- gas-phase reaction AlH2(CF3) → AlH(CF3) + H: PBE0-D3(BJ) Al-H distance to the leaving ligand in the reactant 1.575 Å, total Wiberg-Mayer bond order to the leaving ligand 0.93, relaxed force constant of the bond that breaks 221 N/m, Bader charge on the leaving ligand in the reactant -0.72 e, electronic dissociation energy to unrelaxed fragments 348 kJ/mol
- gas-phase reaction AlHMe2 → AlMe2 + H: PBE0-D3(BJ) Al-H distance to the leaving ligand in the reactant 1.593 Å, total Wiberg-Mayer bond order to the leaving ligand 0.90, relaxed force constant of the bond that breaks 203 N/m, Bader charge on the leaving ligand in the reactant -0.75 e, electronic dissociation energy to unrelaxed fragments 350 kJ/mol
- the gas-phase reaction AlH2I → AlHI + H: PBE0-D3(BJ) Al-H distance to the leaving ligand in the reactant 1.575 Å, total Wiberg-Mayer bond order to the leaving ligand 0.90, relaxed force constant of the bond that breaks 219 N/m, Bader charge on the leaving ligand in the reactant -0.72 e, electronic dissociation energy to unrelaxed fragments 338 kJ/mol
- the gas-phase reaction AlH → Al + H: PBE0-D3(BJ) Al-H distance to the leaving ligand in the reactant 1.665 Å, total Wiberg-Mayer bond order to the leaving ligand 0.94, relaxed force constant of the bond that breaks 153 N/m, Bader charge on the leaving ligand in the reactant -0.78 e, electronic dissociation energy to unrelaxed fragments 289 kJ/mol